Relaxed structures from a DFT study of interstitial C near the interface of nitrided SiO2 on the polar faces of 4H-SiC

They can include metastable forms and reference structures, such as a clean host or a free molecule. Learned potentials proposed many of the starting structures, and made any amorphous part.

A periodic cell (C84H3N13O62Si122, charge +2), relaxed in HSE06:
284
Lattice="11.0972 0 0 -0.4268 11.089 0 -0.4669 -0.38 26.8402" pbc="T T T"
C 7.983 0.699 0.567
C 2.027 2.065 0.716
C 3.309 7.284 0.724
C 0.179 7.944 0.672
C 10.123 2.944 0.828
N 5 1.378 0.949
C 1.216 5.065 0.88
C 6.327 6.629 0.898
N 8.376 8.797 0.924
N 5.4 9.571 0.913
N 10.542 10.981 0.921
N 7.084 3.614 1.006
N 4.193 4.287 0.992
N 9.228 5.838 1.032
N 2.446 10.253 0.958
Si 9.725 1.139 1.344
Si 1.978 8.56 1.34
Si 10.063 9.312 1.329
Si 7.104 10.029 1.308
Si 1.573 0.334 1.385
Si 6.678 1.876 1.383
Si 3.74 2.569 1.39
Si 0.764 3.335 1.448
Si 4.94 7.956 1.431
Si 4.117 10.777 1.404
Si 8.787 4.132 1.484
Si 2.931 5.524 1.473
Si -0.148 6.255 1.488
Si 8.162 7.144 1.512
Si 5.795 4.634 1.557
C 9.68 1.141 3.235
C 1.986 8.502 3.235
C 10.124 9.248 3.228
C 7.126 10.041 3.214
C 1.576 0.389 3.264
C 6.707 1.865 3.262
C 3.708 2.602 3.274
C 0.745 3.341 3.307
C 8.828 4.097 3.328
C 5.853 4.855 3.347
C 2.88 5.571 3.32
C -0.124 6.296 3.33
C 7.973 7.072 3.325
C 4.983 7.798 3.27
C 4.134 10.745 3.276
Si 6.27 0.15 3.916
Si 3.278 0.88 3.923
Si 0.297 1.613 3.911
Si 8.407 2.356 3.924
Si 5.416 3.077 3.941
Si 2.446 3.834 3.944
Si 1.585 6.797 3.937
Si 9.707 7.554 3.948
Si 6.697 8.326 3.92
Si 3.685 9.033 3.917
Si 0.72 9.751 3.898
Si 8.839 10.5 3.88
Si 10.552 4.567 3.951
Si 7.569 5.335 3.97
Si 4.562 6.08 3.959
C 6.273 0.147 5.799
C 3.287 0.884 5.802
C 0.298 1.616 5.789
C 8.41 2.359 5.8
C 5.43 3.104 5.806
C 2.446 3.843 5.812
C 10.548 4.578 5.816
C 7.556 5.335 5.825
C 4.577 6.073 5.819
C 1.585 6.801 5.812
C 9.687 7.546 5.812
C 6.694 8.294 5.799
C 3.703 9.016 5.799
C 0.725 9.745 5.783
C 8.835 10.488 5.77
Si 1.578 0.379 6.419
Si 9.69 1.118 6.416
Si 6.708 1.867 6.442
Si 3.722 2.609 6.436
Si 0.734 3.342 6.43
Si 8.835 4.091 6.432
Si 2.87 5.571 6.442
Si -0.128 6.311 6.435
Si 4.989 7.797 6.449
Si 2 8.523 6.45
Si 10.117 9.27 6.436
Si 7.129 10.012 6.436
Si 4.137 10.742 6.441
Si 5.85 4.834 6.452
Si 7.979 7.06 6.45
C 1.583 0.373 8.286
C 9.689 1.112 8.281
C 6.706 1.872 8.316
C 3.733 2.613 8.299
C 0.735 3.345 8.297
C 8.827 4.098 8.289
C 5.848 4.83 8.322
C 2.877 5.571 8.304
C -0.134 6.318 8.297
C 7.982 7.054 8.325
C 4.991 7.787 8.322
C 2.003 8.52 8.331
C 10.119 9.27 8.315
C 7.127 10.005 8.313
C 4.139 10.737 8.321
Si 2.034 2.086 8.899
Si 10.093 2.845 8.88
Si 1.163 5.104 8.904
Si -0.117 -0.096 8.95
Si 7.987 0.639 8.95
Si 4.997 1.376 8.954
Si 7.132 3.602 8.953
Si 4.143 4.336 8.964
Si 9.268 5.813 8.95
Si 6.272 6.556 8.962
Si 3.286 7.288 8.973
Si 0.29 8.03 8.969
Si 8.413 8.782 8.956
Si 5.42 9.505 8.963
Si 2.428 10.245 8.969
C 2.046 2.075 10.749
C 10.085 2.842 10.719
C -0.109 -0.089 10.844
C 7.99 0.642 10.835
C 4.994 1.375 10.836
C 7.14 3.606 10.835
C 1.166 5.116 10.754
C 9.273 5.808 10.84
C 6.276 6.553 10.845
C 8.416 8.787 10.838
C 5.416 9.492 10.85
C 4.149 4.337 10.858
C 3.28 7.278 10.866
C 0.279 8.026 10.864
C 2.423 10.239 10.866
Si 0.733 3.342 11.15
Si 9.71 1.152 11.447
Si 6.702 1.881 11.447
Si 8.868 4.071 11.449
Si 7.992 7.056 11.445
Si 1.589 0.403 11.51
Si 3.705 2.61 11.466
Si 5.867 4.83 11.487
Si 2.846 5.547 11.496
Si -0.12 6.283 11.498
Si 4.987 7.759 11.502
Si 1.986 8.505 11.491
Si 10.119 9.29 11.486
Si 7.122 10.007 11.462
Si 4.141 10.735 11.464
C 0.735 3.336 12.87
C 9.729 1.178 13.34
C 6.687 1.891 13.308
C 8.002 7.066 13.303
C 7.114 10.015 13.34
C 4.14 10.719 13.343
C 3.689 2.621 13.365
C 8.906 4.057 13.359
C 5.908 4.838 13.393
C 2.826 5.508 13.42
C -0.126 6.259 13.44
C 4.971 7.727 13.414
C 1.97 8.495 13.366
C 10.114 9.321 13.388
C 1.591 0.424 13.485
Si 6.26 0.166 13.938
Si 0.361 1.848 13.895
Si 8.408 2.365 13.929
Si 2.213 3.743 13.883
Si -0.37 4.389 13.9
Si 7.667 5.338 13.925
Si 3.688 8.992 13.922
Si 3.334 0.894 13.989
Si 5.423 3.132 13.985
Si 9.682 7.59 13.958
Si 6.702 8.27 13.972
Si 8.805 10.562 13.952
Si 4.551 5.966 14.052
Si 1.573 6.743 14.069
Si 0.721 9.751 14.067
C 0.74 3.307 15.182
O 7.962 5.461 15.535
H 6.715 8.267 15.451
O 3.494 8.956 15.541
O 3.635 0.969 15.607
O 8.386 2.198 15.566
O 8.551 10.748 15.585
N 6.305 0.41 15.676
N 5.375 3.1 15.742
O 4.54 5.669 15.687
N 9.514 7.783 15.669
N 1.648 6.809 15.838
N 0.745 9.435 15.81
Si 7.919 0.763 16.19
Si 5.054 1.456 16.261
H 0.726 3.277 16.27
Si 2.142 8.45 16.275
Si 8.998 6.326 16.424
Si 5.006 4.489 16.72
O 10.371 5.451 16.681
Si -0.603 8.775 16.693
Si 0.633 6.257 17.136
O 6.105 5.185 17.701
O 8.22 6.772 17.741
O 0.056 7.677 17.707
O 7.901 0.882 17.773
O 3.92 3.909 17.82
O 2.611 8.444 17.8
O 9.797 9.685 17.832
O 4.877 1.472 17.868
O 1.223 5.656 18.548
Si 6.866 6.355 18.499
Si 3.986 2.549 18.701
O 5.964 7.683 18.707
O 0.265 0.66 18.861
O 2.501 1.988 18.973
Si 10.009 10.464 19.221
Si 7.62 0.378 19.266
Si 2.474 8.86 19.333
O 6.017 10.348 19.326
O 2.064 10.42 19.375
Si 1.715 0.737 19.575
Si 5.53 8.849 19.738
O 8.988 -0.279 19.773
O 7.431 5.808 19.911
O 10.163 6.136 19.944
Si 0.693 6.38 19.932
O 3.943 8.775 19.996
O 4.688 2.701 20.14
O 1.433 7.836 20.054
O 7.42 1.708 20.169
Si 8.838 5.513 20.639
O -0.391 9.809 20.577
O 8.859 3.902 20.893
O 1.432 0.849 21.186
O 6.216 8.485 21.161
O 1.13 5.698 21.35
Si 7.88 2.698 21.365
Si 5.092 2.442 21.66
Si 0.205 10.672 21.83
O 6.46 3.273 21.956
O 5.435 0.929 22.144
O 8.769 6.256 22.076
O 7.585 10.504 22.159
O 8.657 1.883 22.54
O 3.794 2.826 22.549
Si 6.653 9.248 22.49
O 10.532 0.066 22.784
O 1.242 9.892 22.818
Si 1.217 5.721 22.941
Si 8.984 0.37 23.009
O 6.41 5.856 23.117
Si 7.836 6.679 23.275
O 1.684 4.239 23.367
O 7.496 8.228 23.393
O 5.386 9.748 23.357
O 2.343 6.76 23.483
Si 5.299 0.169 23.562
Si 3.03 3.49 23.774
O -0.117 6.097 23.761
O 3.746 0.136 23.929
Si 5.193 5.766 24.103
O 4.147 4.605 24.243
Si 2.031 10.305 24.167
O 4.621 7.188 24.548
O 8.633 0.035 24.58
O 8.542 6.375 24.693
O 6.136 0.863 24.791
Si 3.003 7.444 24.77
O 2.562 8.964 24.905
O 2.598 2.528 24.998
Si 10.065 6.016 25.084
O 1.527 0.093 25.157
O -0.076 2.127 25.238
O 8.245 2.374 25.398
Si 7.596 0.86 25.516
O 9.97 4.455 25.519
O 6.191 5.245 25.529
Si 1.413 1.624 25.672
Si 9.723 2.89 25.848
O -0.393 7.138 26.118
O 2.703 6.656 26.161
H 0.792 4.692 26.631
C 6.022 5.793 26.559

A periodic cell (C84H3N13O62Si122, charge +1, net moment 1 μB), relaxed in HSE06:
284
Lattice="11.0972 0 0 -0.4268 11.089 0 -0.4669 -0.38 26.8402" pbc="T T T"
C 7.993 0.683 0.564
C 2.037 2.059 0.728
C 3.294 7.277 0.71
C 0.2 7.936 0.692
C 10.132 2.933 0.829
C 6.343 6.51 0.777
C 1.218 5.05 0.882
N 8.375 8.767 0.917
N 5.412 9.545 0.892
N 10.547 10.961 0.92
N 5.01 1.36 0.953
N 4.205 4.275 1
N 2.454 10.239 0.963
N 7.097 3.586 1.052
N 9.247 5.813 1.052
Si 9.733 1.123 1.336
Si 5.016 7.854 1.316
Si 10.055 9.283 1.326
Si 7.108 9.998 1.289
Si 1.581 0.318 1.379
Si 6.684 1.864 1.388
Si 3.761 2.569 1.394
Si 1.992 8.543 1.352
Si 4.138 10.744 1.393
Si 0.77 3.324 1.452
Si 8.792 4.116 1.489
Si 5.832 4.718 1.513
Si 2.944 5.507 1.456
Si -0.146 6.242 1.492
Si 8.086 7.077 1.455
C 9.687 1.124 3.233
C 4.995 7.764 3.215
C 1.993 8.487 3.242
C 10.128 9.23 3.227
C 7.132 10.02 3.205
C 1.582 0.372 3.263
C 6.715 1.842 3.27
C 3.718 2.582 3.279
C 0.752 3.326 3.312
C 8.838 4.078 3.337
C 5.86 4.826 3.342
C 2.885 5.555 3.313
C -0.117 6.279 3.336
C 7.975 7.046 3.305
C 4.146 10.722 3.27
Si 6.278 0.127 3.906
Si 3.289 0.859 3.913
Si 0.304 1.596 3.905
Si 8.413 2.338 3.92
Si 5.428 3.069 3.929
Si 2.457 3.819 3.937
Si 4.579 6.061 3.936
Si 1.594 6.78 3.93
Si 9.699 7.533 3.929
Si 6.697 8.295 3.888
Si 3.708 8.998 3.885
Si 0.726 9.732 3.892
Si 8.842 10.479 3.869
Si 10.557 4.552 3.95
Si 7.566 5.318 3.958
C 6.279 0.129 5.796
C 3.294 0.866 5.798
C 0.304 1.599 5.789
C 8.416 2.342 5.801
C 5.437 3.086 5.805
C 2.452 3.827 5.81
C 10.554 4.562 5.819
C 7.561 5.318 5.823
C 4.583 6.057 5.809
C 1.591 6.784 5.81
C 9.69 7.53 5.805
C 6.697 8.275 5.784
C 3.713 8.995 5.784
C 0.73 9.729 5.782
C 8.839 10.472 5.766
Si 1.585 0.363 6.411
Si 9.695 1.101 6.409
Si 6.712 1.851 6.434
Si 3.73 2.592 6.426
Si 0.741 3.326 6.424
Si 8.839 4.075 6.424
Si 5.854 4.817 6.44
Si 2.878 5.556 6.431
Si -0.124 6.297 6.426
Si 7.982 7.045 6.436
Si 4.996 7.779 6.435
Si 2.01 8.507 6.436
Si 10.121 9.252 6.425
Si 7.133 9.992 6.422
Si 4.143 10.721 6.427
C 1.588 0.359 8.284
C 9.694 1.098 8.28
C 6.71 1.857 8.314
C 3.737 2.598 8.296
C 0.741 3.331 8.297
C 8.831 4.084 8.288
C 5.851 4.817 8.318
C 2.882 5.558 8.301
C -0.13 6.305 8.294
C 7.985 7.041 8.319
C 4.996 7.773 8.317
C 2.009 8.506 8.326
C 10.123 9.255 8.311
C 7.131 9.989 8.308
C 4.143 10.721 8.316
Si -0.112 -0.11 8.943
Si 7.991 0.624 8.943
Si 5.001 1.361 8.947
Si 2.039 2.073 8.894
Si 10.097 2.832 8.873
Si 7.135 3.588 8.945
Si 1.167 5.092 8.897
Si 9.272 5.801 8.941
Si 8.416 8.769 8.948
Si 4.147 4.322 8.957
Si 6.276 6.543 8.953
Si 3.291 7.275 8.965
Si 0.295 8.018 8.96
Si 5.424 9.491 8.955
Si 2.433 10.231 8.962
C 2.05 2.064 10.749
C 10.089 2.832 10.716
C -0.105 -0.099 10.841
C 7.992 0.631 10.833
C 4.996 1.364 10.835
C 7.142 3.595 10.832
C 1.169 5.106 10.751
C 9.276 5.799 10.836
C 6.279 6.543 10.841
C 8.418 8.778 10.835
C 5.418 9.482 10.848
C 4.151 4.326 10.858
C 3.283 7.268 10.864
C 0.282 8.015 10.862
C 2.427 10.227 10.866
Si 0.736 3.332 11.145
Si 9.713 1.141 11.44
Si 6.703 1.871 11.442
Si 8.87 4.062 11.441
Si 7.994 7.046 11.438
Si 1.593 0.393 11.507
Si 3.708 2.598 11.465
Si 5.869 4.82 11.482
Si 2.848 5.538 11.493
Si -0.117 6.274 11.492
Si 4.99 7.749 11.496
Si 1.988 8.493 11.488
Si 10.121 9.28 11.479
Si 7.123 9.998 11.458
Si 4.144 10.724 11.463
C 0.738 3.328 12.867
C 9.731 1.171 13.334
C 6.687 1.885 13.307
C 8.003 7.059 13.299
C 7.113 10.009 13.34
C 4.14 10.712 13.348
C 3.691 2.613 13.368
C 8.908 4.05 13.353
C 5.91 4.832 13.391
C 2.828 5.501 13.424
C -0.124 6.251 13.44
C 4.972 7.721 13.412
C 1.971 8.485 13.368
C 10.115 9.314 13.384
C 1.595 0.417 13.488
Si 6.259 0.162 13.942
Si 0.362 1.84 13.891
Si 8.411 2.359 13.921
Si 2.214 3.735 13.882
Si -0.368 4.381 13.895
Si 7.67 5.332 13.921
Si 3.688 8.983 13.924
Si 8.805 10.556 13.947
Si 3.338 0.889 14
Si 5.425 3.128 13.986
Si 9.683 7.583 13.952
Si 6.703 8.264 13.968
Si 4.555 5.961 14.05
Si 1.572 6.734 14.077
Si 0.721 9.744 14.064
C 0.738 3.299 15.179
H 6.717 8.258 15.448
O 7.967 5.455 15.532
O 3.491 8.945 15.545
O 3.642 0.972 15.62
O 8.392 2.199 15.558
O 8.549 10.748 15.579
N 6.303 0.417 15.682
N 5.377 3.108 15.746
O 4.549 5.676 15.688
N 9.514 7.778 15.663
N 0.741 9.431 15.807
N 1.641 6.803 15.853
Si 7.921 0.767 16.185
Si 5.058 1.469 16.279
H 0.722 3.271 16.267
Si 2.135 8.445 16.279
Si 8.998 6.323 16.423
Si 5.016 4.5 16.724
O 10.37 5.449 16.693
Si -0.61 8.777 16.687
Si 0.621 6.263 17.161
O 6.12 5.193 17.702
O 8.229 6.775 17.741
O 0.042 7.687 17.713
O 7.906 0.9 17.764
O 3.93 3.936 17.832
O 2.591 8.453 17.807
O 9.781 9.693 17.817
O 4.899 1.513 17.893
Si 6.875 6.367 18.503
O 1.18 5.668 18.588
Si 3.996 2.584 18.731
O 5.97 7.699 18.684
O 0.283 0.663 18.808
O 2.51 2.003 18.949
Si 10.014 10.484 19.197
Si 7.624 0.402 19.262
Si 2.473 8.874 19.342
O 6.027 10.363 19.311
O 2.076 10.439 19.383
Si 1.719 0.756 19.552
Si 5.538 8.862 19.722
O 9.003 -0.239 19.756
O 7.431 5.835 19.92
Si 0.684 6.401 19.985
O 3.951 8.789 19.978
O 7.419 1.737 20.15
O 10.146 6.219 20.053
O 1.437 7.854 20.073
O 4.632 2.768 20.198
O -0.383 9.837 20.551
Si 8.815 5.538 20.695
O 8.905 3.915 20.846
O 6.227 8.494 21.136
O 1.406 0.896 21.151
Si 7.908 2.732 21.336
O 1.155 5.696 21.377
Si 5.118 2.584 21.716
Si 0.196 10.712 21.807
O 6.52 3.378 21.904
O 7.572 10.532 22.116
O 5.427 1.06 22.181
O 8.633 6.179 22.165
O 8.656 1.904 22.517
Si 6.639 9.278 22.464
O 3.938 3.074 22.698
O 10.515 0.087 22.755
O 1.245 9.953 22.788
Si 8.967 0.386 22.987
Si 1.244 5.775 22.973
O 5.356 9.813 23.28
Si 7.785 6.71 23.392
O 7.474 8.274 23.38
O 1.774 4.343 23.474
O 6.363 5.907 23.476
O 2.311 6.885 23.472
Si 5.29 0.229 23.559
O -0.124 6.113 23.753
O 3.736 0.183 23.916
Si 3.13 3.646 23.949
Si 2.001 10.379 24.154
O 8.616 0.023 24.547
Si 5.194 5.955 24.546
O 4.161 4.746 24.589
O 4.535 7.408 24.649
O 6.139 0.867 24.806
O 8.599 6.538 24.764
Si 2.914 7.543 24.803
O 2.445 9.052 24.947
O 1.495 0.178 25.117
O 2.647 2.582 25.066
Si 10.089 6.053 25.101
O -0.042 2.214 25.24
O 8.278 2.348 25.387
Si 7.607 0.85 25.52
O 9.932 4.488 25.507
Si 1.43 1.687 25.69
Si 9.727 2.92 25.853
O 6.865 4.784 25.898
O 2.57 6.695 26.146
O -0.331 7.14 26.137
C 6.122 5.653 26.265
H 0.787 4.679 26.633

A periodic cell (C84H3N13O62Si122, charge +1, net moment 1 μB), relaxed in HSE06:
284
Lattice="11.0972 0 0 -0.4268 11.089 0 -0.4669 -0.38 26.8402" pbc="T T T"
C 7.997 0.705 0.583
C 2.047 2.072 0.726
C 3.345 7.294 0.735
C 0.196 7.946 0.68
C 10.138 2.943 0.846
C 1.23 5.073 0.893
C 6.345 6.576 0.934
N 8.389 8.803 0.941
N 5.42 9.577 0.93
N 10.558 10.982 0.934
N 5.02 1.388 0.962
N 7.108 3.623 1.02
N 4.214 4.301 1.002
N 2.466 10.259 0.967
N 9.24 5.846 1.051
Si 2.006 8.558 1.334
Si 10.07 9.307 1.336
Si 7.119 10.03 1.316
Si 1.593 0.337 1.392
Si 9.74 1.141 1.355
Si 6.694 1.905 1.395
Si 3.771 2.595 1.396
Si 5.015 7.925 1.435
Si 4.144 10.778 1.411
Si 0.78 3.341 1.454
Si 8.791 4.142 1.486
Si 5.846 4.747 1.511
Si 2.958 5.528 1.471
Si -0.145 6.26 1.498
Si 8.113 7.132 1.51
C 9.695 1.142 3.248
C 2.004 8.503 3.238
C 10.141 9.249 3.24
C 7.142 10.042 3.229
C 1.593 0.391 3.274
C 6.723 1.868 3.277
C 3.725 2.606 3.285
C 0.761 3.344 3.317
C 8.844 4.1 3.339
C 2.896 5.575 3.328
C -0.108 6.299 3.343
C 7.994 7.074 3.344
C 5 7.8 3.29
C 4.151 10.748 3.288
C 5.867 4.843 3.35
Si 6.287 0.154 3.92
Si 3.296 0.885 3.926
Si 0.313 1.615 3.915
Si 8.42 2.361 3.928
Si 5.436 3.094 3.939
Si 2.465 3.839 3.946
Si 1.603 6.798 3.938
Si 6.714 8.321 3.928
Si 3.706 9.029 3.918
Si 0.738 9.75 3.898
Si 8.854 10.499 3.886
Si 10.564 4.57 3.955
Si 7.573 5.336 3.971
Si 4.589 6.074 3.959
Si 9.715 7.553 3.953
C 6.287 0.147 5.81
C 3.301 0.886 5.81
C 0.312 1.617 5.798
C 8.424 2.36 5.81
C 5.444 3.103 5.816
C 2.459 3.844 5.82
C 10.562 4.579 5.825
C 7.569 5.334 5.836
C 4.591 6.073 5.829
C 1.6 6.802 5.82
C 9.702 7.547 5.824
C 6.708 8.295 5.813
C 3.716 9.017 5.808
C 0.74 9.745 5.79
C 8.849 10.488 5.781
Si 1.592 0.38 6.42
Si 9.703 1.119 6.419
Si 6.719 1.869 6.445
Si 3.738 2.61 6.438
Si 0.748 3.343 6.433
Si 8.847 4.092 6.434
Si 2.885 5.572 6.443
Si -0.114 6.312 6.438
Si 10.132 9.269 6.439
Si 7.142 10.012 6.441
Si 4.15 10.742 6.443
Si 5.863 4.832 6.454
Si 7.993 7.06 6.454
Si 5.003 7.796 6.451
Si 2.015 8.523 6.452
C 1.594 0.372 8.293
C 9.701 1.112 8.29
C 6.718 1.871 8.325
C 3.744 2.612 8.307
C 0.747 3.345 8.306
C 8.839 4.097 8.298
C 5.859 4.83 8.331
C 2.888 5.571 8.312
C -0.122 6.317 8.306
C 7.993 7.053 8.334
C 5.002 7.787 8.331
C 2.014 8.52 8.339
C 10.131 9.27 8.323
C 7.139 10.005 8.323
C 4.15 10.737 8.329
Si 2.045 2.086 8.902
Si 10.104 2.845 8.884
Si 1.174 5.104 8.908
Si -0.106 -0.097 8.953
Si 7.999 0.639 8.954
Si 5.008 1.376 8.957
Si 7.143 3.601 8.956
Si 4.154 4.335 8.966
Si 9.28 5.812 8.954
Si 6.283 6.555 8.965
Si 3.297 7.288 8.976
Si 0.302 8.03 8.972
Si 8.425 8.781 8.96
Si 5.431 9.504 8.966
Si 2.439 10.244 8.972
C 10.094 2.841 10.727
C 7.999 0.641 10.843
C 5.003 1.374 10.843
C 2.055 2.074 10.757
C 7.149 3.605 10.842
C 1.175 5.115 10.761
C 9.282 5.807 10.847
C 8.426 8.786 10.845
C -0.1 -0.09 10.851
C 4.157 4.336 10.865
C 6.285 6.552 10.852
C 3.289 7.277 10.874
C 0.288 8.024 10.872
C 5.425 9.49 10.857
C 2.432 10.237 10.873
Si 0.742 3.341 11.154
Si 8.001 7.054 11.449
Si 1.598 0.402 11.513
Si 9.719 1.151 11.452
Si 6.711 1.88 11.45
Si 3.714 2.608 11.47
Si 8.877 4.07 11.453
Si 5.875 4.828 11.49
Si 2.854 5.546 11.499
Si -0.111 6.282 11.502
Si 4.996 7.758 11.506
Si 1.994 8.503 11.495
Si 10.128 9.288 11.49
Si 7.131 10.006 11.466
Si 4.15 10.733 11.468
C 0.742 3.334 12.876
C 9.736 1.177 13.347
C 6.694 1.889 13.314
C 8.008 7.064 13.309
C 7.121 10.013 13.346
C 4.146 10.716 13.349
C 3.696 2.619 13.37
C 8.913 4.055 13.368
C 5.914 4.836 13.399
C 2.832 5.506 13.426
C -0.12 6.257 13.447
C 4.977 7.725 13.422
C 1.976 8.492 13.374
C 10.12 9.319 13.395
C 1.597 0.422 13.491
Si 6.266 0.163 13.94
Si 0.368 1.847 13.9
Si 8.415 2.362 13.936
Si 2.22 3.741 13.888
Si -0.363 4.388 13.906
Si 7.672 5.336 13.929
Si 3.693 8.989 13.93
Si 3.34 0.892 13.992
Si 5.43 3.13 13.989
Si 9.687 7.588 13.963
Si 6.708 8.269 13.977
Si 8.811 10.56 13.957
Si 4.557 5.963 14.057
Si 1.577 6.74 14.075
Si 0.727 9.749 14.073
C 0.748 3.306 15.188
O 7.957 5.461 15.541
H 6.721 8.266 15.456
O 3.639 0.966 15.61
O 8.391 2.194 15.574
O 3.495 8.95 15.55
O 8.556 10.745 15.591
N 6.309 0.406 15.678
N 5.381 3.096 15.747
O 4.541 5.663 15.692
N 9.513 7.784 15.674
N 1.646 6.803 15.845
N 0.747 9.431 15.817
Si 7.922 0.758 16.196
Si 5.058 1.451 16.262
H 0.734 3.276 16.276
Si 2.143 8.443 16.283
Si 8.989 6.329 16.432
Si 5.006 4.483 16.726
O 10.362 5.452 16.687
Si -0.603 8.775 16.698
Si 0.625 6.253 17.143
O 6.099 5.184 17.709
O 8.206 6.778 17.744
O 0.052 7.675 17.711
O 7.895 0.875 17.778
O 3.919 3.898 17.822
O 2.608 8.431 17.809
O 9.795 9.681 17.839
O 4.878 1.461 17.867
Si 6.856 6.358 18.509
O 1.205 5.649 18.556
Si 3.98 2.534 18.7
O 5.948 7.682 18.716
O 0.248 0.661 18.861
O 2.491 1.974 18.951
Si 9.999 10.462 19.23
Si 7.607 0.372 19.274
Si 2.459 8.851 19.341
O 6.001 10.344 19.328
O 2.043 10.411 19.367
Si 1.702 0.732 19.571
Si 5.516 8.846 19.755
O 8.546 10.797 19.773
O 7.416 5.81 19.919
O 10.136 6.13 19.943
Si 0.667 6.371 19.943
O 3.926 8.774 20.006
O 4.676 2.671 20.138
O 1.415 7.827 20.056
O 7.41 1.703 20.169
O -0.398 9.816 20.586
Si 8.816 5.512 20.663
O 8.827 3.898 20.908
O 1.426 0.855 21.177
O 6.204 8.485 21.171
Si 7.848 2.692 21.378
O 1.091 5.685 21.353
Si 5.058 2.417 21.669
Si 0.199 10.685 21.839
O 6.423 3.26 21.954
O 8.755 6.256 22.093
O 5.431 0.913 22.157
O 7.595 10.476 22.166
O 8.622 1.87 22.546
O 3.729 2.764 22.52
Si 6.652 9.229 22.511
O 10.524 0.088 22.783
O 1.238 9.91 22.821
Si 8.97 0.362 23.021
Si 1.16 5.693 22.951
O 6.421 5.806 23.141
O 1.627 4.202 23.343
Si 7.817 6.646 23.309
O 7.486 8.202 23.405
O 5.394 9.746 23.375
O 2.238 6.757 23.505
Si 5.301 0.162 23.585
Si 2.992 3.477 23.742
O -0.184 6.054 23.756
O 3.749 0.123 23.948
O 4.096 4.605 24.128
Si 5.19 5.737 24.131
Si 2.026 10.302 24.183
O 4.566 7.194 24.374
O 8.626 0.021 24.587
O 8.52 6.357 24.729
Si 2.989 7.432 24.745
O 6.142 0.862 24.804
O 2.535 8.951 24.905
O 2.588 2.526 24.986
Si 10.044 6.002 25.111
O 1.524 0.092 25.168
O -0.074 2.118 25.25
O 8.259 2.36 25.404
Si 7.601 0.855 25.538
O 9.971 4.442 25.545
O 5.945 5.275 25.602
Si 1.418 1.626 25.686
Si 9.729 2.88 25.87
O -0.383 7.127 26.123
O 2.787 6.658 26.162
C 6.007 6.212 26.411
H 0.802 4.698 26.644
